trigonal AgCuAl in P3m1, trigonal by MACE-MPA-0 (machine-learned potential) → bulk modulus 94 GPa
orthorhombic ScTaO4 in Cmmm, orthorhombic by GGA-PBEsol → bulk modulus 203 GPa
rock salt TaC in Fm-3m, cubic by LAK → bulk modulus 333 GPa [lab value: bulk modulus = 283 GPa (rock salt, single crystal, from measured single-crystal elastic constants)]
NaCl-type SnS, on the lattice of SnSe by GGA-PBE → bulk modulus 34 GPa [lab value: unstrained SnS (gamma): bulk modulus = 86 GPa]